Computed values

GaAl2P2As (space group P3m1), (0001) biaxial strain, ε = +1% by PBEsol+D3(BJ) -> calculated electronic band gap 1.32 eV